| Formula | Case | Functional | Remark | Hirshfeld moment of Hf [μB] | Net spin moment [μB] |
|---|---|---|---|---|---|
| isolated Hf atom on substrate-free 1T-TiS₂ single layer with a cross-layer S vacancy pair on nearest-neighbour top and bottom sites | where the atom settles on the sheet | r²SCAN+rVV10 | the spin state depends on the k-mesh | 0.07 | 3.12 |